- O on C's site with added H near the interface of nitrided SiO2 on the polar faces of 4H-SiC, 3.3 Å into the 4H-SiC from interface 1, the Si face, (0001), of 4H-SiC against nitrided SiO2: HISS (remark: one site in one model; shallow levels aren't counted) stable charge with the Fermi level at the VBM of 4H-SiC 3 e, stable charge with the Fermi level at the CBM of 4H-SiC -1 e